Computed values

Within HSE06 on r2SCAN geometries, an O atom (bonded to 1 In and 3 Zn; 2.85 Å from the defect) at an O vacancy (charge +2; the missing O was bonded to 1 In, 1 Ga and 1 Zn; nearest metals In at 2.4 Å, Zn at 2.4 Å, Ga at 3.2 Å, Ga at 3.3 Å and In at 3.4 Å) in amorphous In-Ga-Zn-O (In:Ga:Zn = 1:3:2) (remark: such values missed their lab check; a learned potential made the glass; includes a lasting rearrangement of the glass; the sign means little, as η is near 1) is found to have an oxygen-17 quadrupolar coupling C_Q of -1.81 MHz.

the gas-phase reaction Hf(N(CH3)2)4 + Si(NH2)4 → Hf(NHSi(NH2)3)(N(CH3)2)3 + HN(CH3)2 (second reactant: a molecular model of an amino group; surface modeled: silicon nitride) was studied in ωB97X-D3(BJ), where its bond length r(Hf–N) (reactant 1, reacting bond) equals 2.05 Å, its Mayer bond order of the reacting Hf-N bond in the first reactant equals 1.04, its Hirshfeld charge of Hf in the first reactant equals 0.70 e, its r(H-N) for the reacting bond of reactant 2 equals 1.01 Å and its Mayer bond order (MBO) of the reactive H–N bond in the second reactant equals 0.95.

Within transition-state theory on optB88-vdW//r2SCAN+rVV10, the reaction HfCl4 → HfCl3* + Cl* at a full inhibitor layer of ethanethiol (bound by EtSH → C2H5S* + ½ H2; 6.1 per nm²), less one molecule per cell, on W (110), bare (1.48 nm² cell, gas at 10 Pa) (remark: not checked against measurements; from a constrained structure, not a true saddle; the product can fall back, so it assumes a further step that takes 1 s; the top may be a constrained point on the way into the layer; with estimated vibrations) is found to have a log10 of net reaction events per site per second at 150 °C, disregarding competing reactions of -1.0, a log10 of net reaction events per site per second at 250 °C, disregarding competing reactions of -3.5 and a log10 of net reaction events per site per second at 350 °C, disregarding competing reactions of -5.1.

Within RPBE//rev-vdW-DF2, RuO₄(a) → RuO₃(a) + O(a) on the Ru(0001) surface with a preadsorbed silicon density of 11.8 atoms/nm² (1.02 nm² cell) (remark: the layer has a lower arrangement that the search missed; the barrier may be too high, as the path starts above the reactants' lowest state; the saddle has no imaginary mode on a rigid slab; the surface itself rearranges; the layer rearranges into a lower form than its reference) is found to have a transition-state energy referenced to the vapor-phase reactant of -6.71 eV.

the O-loss channel forming SCl⁻ in DEA to gaseous SOCl was studied in PBE0-D3(BJ)//ωB97X-D3(BJ) (remark: not checked against measurements), where its thermochemical onset at 0 K equals 2.44 eV.

interstitial hydrogen in the subsurface region of stepped Ir(211) (the most weakly bound atom of an adsorbed layer of 9.6 H atoms/nm² (7 per cell), with the others left on the surface, most stable site 2.15 to 4.3 Å deep) was studied in BEEF-vdW on rescaled rev-vdW-DF2 geometries (remark: the same calculation in rev-vdW-DF2 missed its lab check on pure metals), where its energy difference ΔE with respect to H at the surface adsorption site equals 1.40 eV.

Within binary-encounter-Bethe (BEB) theory on Hartree-Fock orbitals with an ωB97M-V threshold, gaseous BMe2(NEt2) (name: (diethylamino)dimethylborane) (remark: not checked against measurements) is found to have a peak electron-impact total ionization cross section (TICS) of 20.4 Å² and an electron impact energy at maximum σ_ion of 76 eV.

amorphous SiO₂ (densified) containing one interstitial Cu atom (mean over cells' lowest sites) was studied in r2SCAN+rVV10 on r2SCAN geometries (remark: not checked against measurements; the glass is a bond-switching model), where its ε(+2/+1) − E_v equals 0.57 eV and its ε(+1/-1) − E_v equals 4.16 eV.